Calculated properties

1. tetragonal P42/nmc HfO2 with Ti substituting 6.25% of the cations, clamped to the polar phase's (111) plane at +2% biaxial strain, in its own lowest orientation, one quasi-random Hf30Ti2O64 cell: r2SCAN+rVV10 (remark: the tetragonal cell is distorted, and is tetragonal only on average) mean Z* of Ti 5.17 e, mean Z* of Hf 5.23 e, mean Z* of O -2.62 e
2. tetragonal P42/nmc HfO2 with Ti substituting 12.5% of the cations, stress-free, one quasi-random Hf28Ti4O64 cell: r2SCAN+rVV10 (remark: the tetragonal cell is distorted, and is tetragonal only on average; the cell is held, and may deform if free; the atoms moved further after the cell was relaxed, which leaves some stress) mean Z* of Ti 5.24 e, mean Z* of Hf 5.29 e, mean Z* of O -2.64 e
3. titanium-doped ZrO2, monoclinic P21/c polymorph, 6.25% cation-site doping, clamped to the polar phase's (111) plane at 0% biaxial strain, in its own lowest orientation, one quasi-random Zr30Ti2O64 cell: r2SCAN+rVV10 (remark: the monoclinic phase is strongly distorted) mean Z* of Ti 5.29 e, mean Z* of Zr 5.38 e, mean Z* of O -2.69 e
4. polar orthorhombic (Pca21) Hf0.5Zr0.5O2 with Ti on 6.25% of the cation sites, (111) film at +2% biaxial strain, one quasi-random Hf15Zr15Ti2O64 cell: r2SCAN+rVV10 mean Z* of Ti 5.30 e, mean Z* of Hf 5.28 e, mean Z* of Zr 5.34 e, mean Z* of O -2.65 e
5. tetragonal P42/nmc HfO2 with Ti substituting 3.12% of the cations, stress-free, one quasi-random Hf31TiO64 cell: r2SCAN+rVV10 mean Z* of Ti 4.94 e, mean Z* of Hf 5.29 e, mean Z* of O -2.64 e
6. tetragonal P42/nmc Hf0.5Zr0.5O2 with Ti substituting 9.38% of the cations, stress-free, one quasi-random Zr15Hf14Ti3O64 cell: r2SCAN+rVV10 (remark: the tetragonal cell is distorted, and is tetragonal only on average) mean Z* of Ti 5.13 e, mean Z* of Hf 5.32 e, mean Z* of Zr 5.39 e, mean Z* of O -2.67 e
7. titanium-doped ZrO2, monoclinic P21/c polymorph, 9.38% cation-site doping, stress-free, one quasi-random Zr29Ti3O64 cell: r2SCAN+rVV10 mean Z* of Ti 5.16 e, mean Z* of Zr 5.33 e, mean Z* of O -2.66 e
8. polar orthorhombic (Pca21) ZrO2 with Ti on 12.5% of the cation sites, (111) film at +2% biaxial strain, one quasi-random Zr28Ti4O64 cell: r2SCAN+rVV10 (remark: the polar phase is strongly distorted) mean Z* of Ti 5.43 e, mean Z* of Zr 5.43 e, mean Z* of O -2.71 e